| compound | space group | case | functional | remark | ΔE$_{f}$ [eV/atom] |
|---|---|---|---|---|---|
| Bi$_{2}$S$_{2}$Se | #166 | - | rev-vdW-DF2 | - | -0.42 |
| Zr2TiCrS8 | P-3m1 | - | LDA | doubtful: it includes the strain energy of another functional's geometry | -1.51 |
| CaTiF6 | R-3m | - | PBEsol | - | -3.55 |
| ZrNb$_{4}$C$_{4}$ | #87 | - | r2SCAN-L | doubtful: it includes the strain energy of another functional's geometry | -0.73 |
| AgCsO$_{2}$ | #47 | - | PBEsol+D3(BJ) | doubtful: it includes the strain energy of another functional's geometry | -0.66 |
| NiRu$_{5}$Nb$_{2}$ | #47 | - | LDA | doubtful: it includes the strain energy of another functional's geometry | -0.16 |
| SnSr$_{2}$H$_{8}$ | #12 | - | revTPSS | - | -0.17 |
| CdCo$_{2}$RhSc$_{4}$ | #166 | - | r2SCAN | - | -0.46 |
| GaCrMoC | #164 | - | RPA@r2SCAN | - | -0.15 |
| GaIn$_{3}$Sb$_{4}$ | #166 | - | PBEsol | - | 0.02 |
| Os4Au5 | I4/mmm | - | PET-OMat-S (machine-learned potential) | - | 0.48 |
| Cd$_{2}$MgSSe$_{2}$ | #36 | - | PBEsol | - | -0.83 |
| AlCu$_{2}$Sr$_{2}$ | #166 | - | PBEsol | - | -0.16 |
| TiCoCu | Cmcm | - | PBEsol | - | -0.28 |
| Ru$_{3}$Mn$_{8}$Nb | #156 | - | r2SCAN | - | 0.20 |
| Ce2GeCl2 | P-3m1 | - | LDA | doubtful: it includes the strain energy of another functional's geometry | -1.55 |
| Cu$_{2}$BeI$_{4}$ | #121 | - | r2SCAN | - | -0.54 |
| CuIr$_{2}$Hf | #123 | - | HSE06 | doubtful: it includes the strain energy of another functional's geometry | -0.70 |
| Ga$_{4}$As$_{3}$Sb | #115 | - | PBEsol | - | -0.24 |
| tetraarsenic pentasulfide | #11 | - | PET-OMat-S+D3(BJ) (machine-learned potential) | - | -0.19 |
| PtFeCaSi$_{2}$ | #119 | - | OFR2 | doubtful: it includes the strain energy of another functional's geometry | -0.71 |
| Ru$_{4}$Zr$_{2}$NbGe$_{2}$Si$_{2}$ | #71 | - | r2SCAN-L | doubtful: it includes the strain energy of another functional's geometry | -0.59 |
| Ni2In-type SnMn$_{2}$ | - | ferromagnetic | PBEsol | - | 0.18 |
| Ni$_{4}$PdPtFe$_{2}$ | #123 | - | HSE06 | doubtful: it includes the strain energy of another functional's geometry | -0.32 |
| Bi2Se2ICl | P3m1 | - | rev-vdW-DF2 | - | -0.65 |
| AgK$_{5}$O$_{2}$Po | #123 | - | HSE06 | - | -0.98 |
| Ca2Fe2Ga2C | C2/m | - | PET-OMat-S (machine-learned potential) | - | -0.21 |
| Hg$_{5}$Cd$_{3}$S$_{4}$Se$_{4}$ | #156 | - | r2SCAN | - | -0.44 |
| Zr$_{4}$HfC$_{4}$N | #139 | - | SCAN | doubtful: it includes the strain energy of another functional's geometry | -1.27 |
| Nb3Ru6Ti2Al | Immm | - | MACE-MPA-0 (machine-learned potential) | - | -0.53 |
| Fe$_{6}$NO | #148 | - | r2SCAN+rVV10 | doubtful: it includes the strain energy of another functional's geometry | -0.20 |
| RuNb$_{2}$ | #164 | - | MACE-MPA-0 (machine-learned potential) | - | -0.22 |